Q: What does r²SCAN+rVV10 give for P-6m2 molybdenum monocarbide (10-10)/F-43m indium antimonide (100)?
A: The shortest distance across the interface is 2.25 angstrom and the interface dipole (ID) is 1.17 eV.

Task: estimate the r²SCAN with HSE06 band edges result for AlCo on amorphous ZrO2 (remark: a learned potential made the glass; doubtful).
Answer: p-type barrier height 3.93 eV